First-principles data

4H-silicon carbide (P63mc, hexagonal), N replacing C neighboring a Si vacancy, 4H polytype, charge -3, on the Si site with 4 C at 1.88 to 1.89 Å and the C site with 4 Si at 1.88 to 1.90 Å, atom: N with 3 Si at 1.76 Å, part of the defect
functional: r2SCAN
ground-state Bader charge of N: -2.28 e

amorphous mixed oxide of indium, gallium and zinc in the atomic proportions 1:4:1, H atom (neighbours Ga at 1.59 Å (which has 3 O), Ga at 1.92 Å (5 O); nearest O at 2.46 and 2.57 Å) at an O vacancy holding one H (charge 0; as H on metal; the missing O was bonded to 1 In and 3 Ga; nearest metals Ga at 1.8 Å, Ga at 2.0 Å, Ga at 2.4 Å, In at 2.5 Å and Ga at 3.3 Å)
functional: HSE06 on r²SCAN geometries
remark: a learned potential made the glass; this form is never the stable one in HSE06
s-like net spin within the atom's PAW radius: 0.000 electrons

penetration of atomic oxygen into the silicon-terminated (111) surface of C54-phase TiSi2, axes a < b < c, the most weakly bound atom of an adsorbed layer of 10.3 O atoms/nm² (7 per cell), with the others left on the surface, from its most stable site up to 2.15 Å deep to that 2.15 to 4.3 Å deep
functional: rev-vdW-DF2
remark: not checked against measurements; the clean surface is partly reconstructed; metastable, as a structure with another adatom moved lies lower; rough, as the saddle is mainly a motion of other atoms
ZPE correction to the activation energy: -0.01 eV
pre-exponential factor k0 of the rate coefficient at 300 °C: 5.8e+12 s⁻¹

diamond cubic silicon, substitutional Mn, charge -1, spin 2, about Cs symmetry, nucleus: Si with 4 Si at 2.33 to 2.36 Å, 3.89 Å from the atom with the most spin, mean of 2 alike
functional: HSE06
remark: may be spin-contaminated
integrated spin magnetization in the atom's Voronoi volume: 0.014 electrons
spin-up minus spin-down s occupation in the atom's PAW sphere: 0.002 electrons
p-projected spin magnetization within the atom's PAW sphere: 0.004 electrons

N_O in amorphous Ga-Zn oxide (Ga:Zn = 1:1), on O site, pre-defect bond distances to Ga/Zn/Zn = 1.80/1.85/1.96 Å, EC − EF = 0, w.r.t. ½N2 and ½O2
functional: DD-PBE0
remark: a learned potential made the glass; not checked against measurements, and a related check on crystals missed; one site in one model
defect formation energy, q = +1: 6.72 eV
defect formation energy, q = -1: 3.13 eV

the reaction cyclo[CCH2CH(O)CHCHCH]* + O* → cyclo[CCHCH(O)CHCHCH]* + OH* on Mo(110)
functional: r²SCAN+rVV10//rev-vdW-DF2
remark: the same calculation in rev-vdW-DF2 missed its lab check
activation energy Ea (reference: reactants adsorbed separately): 1.53 eV

amorphous mixed oxide of indium, gallium and zinc in the atomic proportions 10:1:1, O atom (of a hydroxyl; neighbours In at 2.10 Å (which has 6 O), In at 2.20 Å (6 O), In at 2.27 Å (6 O); H at 1.037 Å; 1.04 Å from the defect) at interstitial H (charge +1; as a hydroxyl; nearest metals In at 2.5 Å, In at 2.6 Å, In at 2.8 Å, In at 2.9 Å and In at 2.9 Å)
functional: r2SCAN
remark: such values missed their lab check; a learned potential made the glass; the structure isn't a minimum in HSE06; includes a lasting rearrangement of the glass
¹⁷O NMR quadrupolar coupling parameter C_Q: 4.09 MHz
asymmetry parameter of the nuclear quadrupole interaction: 0.35

aqueous conversion of [Si(C3H2O4)(C3H3O4)(OH)(H2O)2] (octahedral, singlet, ligand bound by 3 carboxyl O, protonated at carboxyl O) to [Si(C3H2O4)2(H2O)2] (octahedral, singlet, ligand bound by 4 carboxyl O), balanced by liquid water; ligand, in any protonation state: malonate
functional: ωB97M-V/SMD//B3LYP-D4 with no outer waters
remark: not checked against measurements
standard-state Gibbs free energy change (25 °C): -7.5 kJ mol⁻¹

InGaZnO4 (IGZO) (P2/m, monoclinic), W replacing In neighboring an O self-interstitial, Ga and Zn ordered in rows, charge +3, C1 symmetry, local vibrational mode: the only one found about its light atoms, mainly a stretch of O-O
functional: PBEsol at r²SCAN's lattice
remark: its lab check passed, but had no case like this; further local modes may be missing
vibrational frequency in the harmonic approximation: 979 cm-1

a-Ga-Zn-O (cation ratio Ga:Zn = 1:5), metal with the most spin at an O vacancy (charge +1)
functional: r2SCAN
remark: not checked against measurements; a learned potential made the glass; this method's Ga and In couplings were 30 to 70% too small in two measured radicals; the isotropic part lacks core polarization; such forms are almost never the stable ones; some sites aren't minima in HSE06
isotropic ⁶⁹Ga hyperfine coupling (mean over 16 sites where that is Ga): 1301 MHz
isotropic ⁶⁹Ga hyperfine coupling (lowest of 16 sites where that is Ga): 454 MHz
isotropic ⁶⁹Ga hyperfine coupling (highest of 16 sites where that is Ga): 2019 MHz
scatter (1σ) of the isotropic ⁶⁹Ga hyperfine coupling (over 16 sites where that is Ga): 511 MHz

AlN(10-10), with one NH2 on each top Al and one H on each top N, reaction N-H* + WF6 → N-WF5* + HF (first ligand exchange), 0.93 nm² cell
functional: r²SCAN+rVV10
remark: this method missed its lab check on barriers; other bonds change too
barrier height referenced to the adsorbed state: 0.92 eV
energy of the transition state above the separated reactants: -0.52 eV
reverse barrier from the adsorbed products: 1.04 eV
ΔE‡_overall, largest rise from any state to a subsequent one, desorption step included: 0.92 eV

V_O defect in amorphous In-Ga-Zn oxide, In/Ga/Zn = 1/3/2, averaged over O sites with 1 In + 2 Zn neighbours
functional: r2SCAN
remark: a learned potential made the glass; not checked against measurements
site energy relative to the O-site mean in charge state +2: -0.33 eV

rock salt yttrium arsenide (Fm-3m, cubic)
functional: PBEsol + Boltzmann transport with electron-phonon scattering
remark: the same calculation in r2SCAN missed its lab check on Hall coefficients for a constant mean free path; may not be converged; the functionals disagree on the Hall coefficient's sign
ordinary RH (295 K, B → 0): 1.55 ×10⁻¹⁰ m³/C
lattice-scattering-limited Hall mobility at 295 K: 7.5 cm2/V·s

fcc Ir(111)/S (12.1 atoms/nm²)/fcc Ir(111) interface, layers listed bottom to top, parallel close-packed rows, the two electrodes aligned
functional: r²SCAN + Landauer transport
remark: this method missed its lab check on sharp joins of pure metals; an idealized interface
RA: 0.873 fΩ m²
average electron reflection coefficient: 62.3 %
Landauer conductance per unit cross-sectional area: 0.7141 ×10¹⁵ S/m²

NiSi (Pnma), free-standing 0.64 nm diameter [100] nanowire, 14 atoms per repeat, as Ni7Si7
functional: r2SCAN
remark: this method missed its lab check on elements' work functions; partly reconstructed from the ideal cut; magnetic here, unlike the bulk, perhaps spuriously
Φ: 4.72 eV

gas-phase dissociative electron attachment e⁻ + Zr(tBu)Cl3 → Zr(tBu)Cl2 + Cl⁻
functional: r²SCAN-D4//ωB97X-D3(BJ)
remark: not checked against measurements
0 K thermochemical threshold energy: 1.49 eV

gas-phase OH⁺ formation via e⁻ + Pb(OH)2 → Pb(OH) + OH⁺ + 2e⁻
functional: PBE0-D3(BJ)//ωB97X-D3(BJ)
remark: not checked against measurements
0 K thermochemical threshold energy: 16.25 eV

monolayer PtSe2 on a polar monolayer of α-In2Se3-type Ga2Se3, 1×1 on 1×1 cells, the polar layer strained to fit
functional: r²SCAN+rVV10
remark: not checked against measurements
biaxial strain of the α-In2Se3-type Ga2Se3 layer: -2.36 %
magnitude of the electrostatic potential step across a lone α-In2Se3-type Ga2Se3 layer on this lattice: 1.343 V
biaxial lattice strain on PtSe2: 0.00 %

Si0.5Ge0.5(100)-(2×1), with one H on each dimer atom, surface Si atom (bonded to Si and 2 Ge, and to O of the adsorbate; level with the adsorbate-free surface's top heavy atom) beside reacted MeCHO (turned into C2H5O (with H from the slab, on Si)), coverage 0.82 per nm²
functional: HSE06 ΔSCF on r²SCAN+rVV10 geometries
remark: one random arrangement of the alloy; other products may be lower
Si 2p3/2 XPS peak position on a binding-energy scale zeroed at the adsorbate-free surface's vacuum level and calibrated with one measured line: 104.76 eV
Si 2p3/2 chemical shift referenced to the substrate's own Si 2p3/2 line: 0.76 eV

fluorinated β-Ga2O3(010), with 11.6 F per nm², ligand transfer F* + TiCl4 → Cl* + TiFCl3, which hands Cl to a top Ga atom (originally bonded to 3 F and 2 O; already with 1 Cl in place of as many F), 1.37 nm² cell
functional: transition-state theory on RPBE//r²SCAN+rVV10
remark: r2SCAN+rVV10 missed its lab check on barriers; a higher saddle may lie on the way; a lower path may exist; the surface is metastable, as it has a lower form
lg(r/s⁻¹) per free surface site at 150 °C, starting from the gas at a pressure of 1 Torr: -16.6
lg(r/s⁻¹) per free surface site at 250 °C, starting from the gas at a pressure of 1 Torr: -13.5
lg(r/s⁻¹) per free surface site at 350 °C, starting from the gas at a pressure of 1 Torr: -11.4

aqueous cleavage of the Si-O bond of Si(CH3)3-OSi(OH)3 (a cluster model of a silylated oxide or low-k film) by water (helped by H2SO4), explicit solvation by 3 extra waters, 1 molar etchant in preassociated form, direct channel, not via an adduct
functional: ωB97M-V/SMD//B3LYP-D4
remark: this method missed its lab check
ΔEel(separated reactants → reactant complex): -52.8 kJ mol⁻¹
electronic energy of the transition state relative to the separated reactants (Si-O forms, Si-O breaks and H transfer): 21.3 kJ/mol
electronic energy of the product complex relative to the isolated reactants: -36.5 kJ mol⁻¹

gas-phase dissociative electron attachment e⁻ + SiCl2(PMe3) → SiCl2⁻ + PMe3
functional: r²SCAN-D4//ωB97X-D3(BJ)
remark: not checked against measurements
0 K thermochemical threshold energy: -0.12 eV

alpha-alumina, C replacing Al neighboring an O self-interstitial, q = -3, point group C1
functional: PBEsol at r²SCAN's lattice
mean C–O distance (defect C to 2 O neighbours): 1.263 angstrom
d_min(O–C) at the defect: 1.248 angstrom

a-SiCN:H with 21 at.% H (modeled as Si46N32C26H28), one He atom, at rest in the deepest energy well of a single cell, centered 2.23 Å from the closest atom of the undisturbed matrix, with a closest contact of 2.23 Å between He and H
functional: r²SCAN+rVV10
remark: the glass is a bond-switching model
ω_harm of the guest (highest mode, fixed host): 140 cm-1

gas-phase reaction [AlEt3]2 → 2 AlEt3
functional: a collision-limit estimate on CCSD(T)//PBE0-D3(BJ)
remark: not checked against measurements; at the collision or kT/h limit
log10 of the upper-bound first-order rate constant (s⁻¹) in the high-pressure limit at 400 °C: 13.1

gaseous Si(NH3), name: amminesilicon
functional: B2GP-PLYP-D3(BJ)//ωB97X-D3(BJ)
remark: not checked against measurements
vertical ionisation energy (VIE): 6.42 eV
AIE: 6.35 eV
EA (adiabatic, anion made up of loosely associated fragments): 0.54 eV
negative-ion vertical detachment energy (ion made up of loosely held fragments): 1.46 eV

Si3Ge (P-4m2) with Te on 6.25% of the Ge sites (7.5×10²⁰ cm⁻³), ordered alloy, periodic array of neutral dopants, at the undoped r2SCAN lattice, no spin-orbit coupling
functional: r2SCAN
remark: not checked against measurements; the sampled k-points may miss some valleys
Fermi energy measured from the bottom of the conduction band in the dopant-free host with as many added electrons and a uniform neutralizing background: 0.534 eV

gas-phase EI fragmentation AlF3(C2H4) + e⁻ → [AlF2(C2H4)]⁺ + F + 2e⁻
functional: ωB97M-V//ωB97X-D3(BJ)
remark: not checked against measurements
0 K thermochemical threshold energy: 13.59 eV

MoO2I2* → MoO2I* + I* on the Si-terminated Mo3Si(110) surface
functional: r²SCAN+rVV10//rev-vdW-DF2
remark: this method puts whole depositions too far uphill
reaction energy with each species adsorbed separately: 0.13 eV

the reaction Ru(tmm)(CO)3(g) + 3 H2(g) → Ru(s) + C2H4(g) + 3 CO(g) + 2 CH4(g), tmm: trimethylenemethane
functional: rev-vdW-DF2
remark: this method missed its lab check, putting depositions too far uphill
reaction energy without zero-point or thermal corrections: 0.34 eV
free energy of reaction, ΔGr, at 200 °C and a partial pressure of 1 bar for each gas: -1.10 eV
free energy of reaction, ΔGr, at 300 °C and a partial pressure of 1 bar for each gas: -1.45 eV
free energy of reaction, ΔGr, at 400 °C and a partial pressure of 1 bar for each gas: -1.79 eV

a-SiO2 slab with 4.1 surface OH per nm², Mo(C6H6)2 adsorbed, simulation cell cross-section 1.45 nm²
functional: ωB97M-V//r²SCAN+rVV10
remark: not checked against measurements; a structure isn't fully relaxed; one patch of a glass that a learned potential made; the slab has a lower form
molecular adsorption energy, E(surface + molecule) − E(surface) − E(molecule): -1.14 eV

gaseous PFBr2⁻, doublet, anion of: dibromofluorophosphine
functional: ωB97X-D3(BJ)
internuclear separation R(P–F): 1.602 angstrom
centre-to-ligand P–Br distance: 2.521 angstrom
Br–P–Br angle: 179 °
θ_Br-P-F: 89 °